Computed values

crystal & space group & functional & result \\
\hline
NaNpSn$_{2}$Cl$_{8}$ & P-1 & r²SCAN+U & site moments (Np) 3.71 μB \\
Ag$_{3}$MoI$_{2}$Cl$_{6}$ & C2/m & r²SCAN+U+rVV10 & site moments (Mo) 1.47 μB; site moments (I) -0.13 μB \\
La4SiBi2 & I-42d & r²SCAN+rVV10 & site moments (La) 0.14 μB; site moments (Si) -0.03 μB \\
Cu$_{2}$MoBr$_{6}$ & C2/m & r²SCAN+U+rVV10 & site moments (Cu) 0.30 μB \\
Ba4TaP4 & P42/nmc & r²SCAN+rVV10 & site moments (Ba) 0.06 μB; site moments (Ta) 0.09 μB \\
C$_{12}$H$_{20}$CoN$_{6}$O$_{8}$S$_{2}$ & C2/m & r²SCAN+rVV10 & site moments (Co) 2.60 μB \\
FeV$_{2}$O$_{4}$ & C2/c & r²SCAN+U & site moments (Fe) 3.32 μB \\
HfMnRhIr & F-43m & DFT-r2SCAN & site moments (Mn) 4.09 μB; site moments (Rh) 0.55 μB; site moments (Ir) 0.40 μB \\